First-principles data

## NbSSe (P63mc, no. 186), 2D sheet, 2L
rev-vdW-DF2 results
DOS near EF (about ±0.2 eV): 0.918 states/eV per atom

## Cu-Ni compound Cu3Ni (Pm-3m, no. 221), (111) surface plane, 4.1 Å thick
AM05 results
remark: doubtful
DOS near EF (about ±0.2 eV): 0.625 states/eV per atom

## hafnium tin selenide HfSn3Se8 (P2/m, no. 10), 2D sheet, number of layers: 1
LDA results
DOS near EF (about ±0.2 eV): 0.110 states/eV per atom

## Hf2S2SeTe (Pm)
rev-vdW-DF2 results
DOS near EF (about ±0.2 eV): 0.130 states/eV per atom

## Mg-Au compound Mg3Au (P63/mmc, no. 194), (0001) surface plane, 17.0 Å thick
PBE results
remark: doubtful
DOS near EF (about ±0.2 eV): 0.348 states/eV per atom

## palladium (Fm-3m, no. 225), (110) surface plane, 9.6 Å thick
LDA results
DOS near EF (about ±0.2 eV): 2.294 states/eV per atom

## zirconium niobium carbide ZrNbC2 (R-3m, no. 166), (11-20) surface plane, 8.0 Å thick
PBE results
DOS near EF (about ±0.2 eV): 0.285 states/eV per atom

## Nb-W-Mo compound NbW2Mo3 (C2/m, no. 12)
PBEsol results
DOS near EF (about ±0.2 eV): 0.480 states/eV per atom

## Mg-Hg compound MgHg2, slab model of the (001) surface, roughly 14 angstroms thick, using the ordered phase's crystallographic axes, outermost mercury atoms replaced by lead
r²SCAN results
DOS near EF (about ±0.2 eV): 0.306 states/eV per atom

## nickel monosilicide (Pmmn, no. 59), (100) surface plane, 10.4 Å thick
PBEsol results
DOS near EF (about ±0.2 eV): 0.379 states/eV per atom

## Sc-In compound ScIn3, slab model of the (111) surface, thickness ≈ 13 Å, Mg substituted for the outermost In
PBEsol results
DOS near EF (about ±0.2 eV): 0.809 states/eV per atom

## Cu (Fm-3m), (111) surface, 6.2 Å film
r²SCAN results
remark: doubtful
DOS near EF (about ±0.2 eV): 0.333 states/eV per atom